First-principles data

compound; symmetry; method; remark; formation enthalpy [eV atom⁻¹]
Ba2ZnSn; P21/m; r2SCAN+SOC; doubtful: it includes the strain energy of another functional's geometry; -0.5